{"formula": "α-cristobalite SiO2(101) slab with 4.9 Si-H terminations per nm² of surface", "case": "(cyclopentadienyl)tris(dimethylamido)hafnium adsorbed, 1.63 nm² periodic slab model", "xc": "ωB97M-V//r²SCAN+rVV10", "remark": "not checked against measurements", "molecular E_ads, negative for exothermic adsorption [eV]": -0.75}
{"formula": "clean W(110)", "case": "Mo(CO)6 adsorbed on a full inhibitor layer of aniline (bound by aniline → C6H6N* + ½ H2; 2.7 per nm²), 1.48 nm² periodic slab model", "xc": "optB88-vdW//r²SCAN+rVV10", "remark": "not checked against measurements", "molecular E_ads, negative for exothermic adsorption [eV]": -0.71}